Sc$_{10}$RuZn$_3$ (P6$_3$/mmc) by r²SCAN => NN Sc–Ru separation 2.56 angstrom, NN Sc–Zn separation 2.80 angstrom